First-principles data

formula; case; method; remark; energy change per molecule added on taking the packing density from 3.54 to 4.04 per nm² (negative if energy is released) [eV]; energy change per molecule added on taking the packing density from 4.04 to 4.72 per nm² (negative if energy is released) [eV]
bare (110)-oriented tungsten surface; ordered monolayer of the amine C4H11N (R-NH2 → RNH2*, R = butyl); BEEF-vdW on rev-vdW-DF2 geometries; "not checked against measurements; a small difference, which magnifies errors"; -0.6; -1.0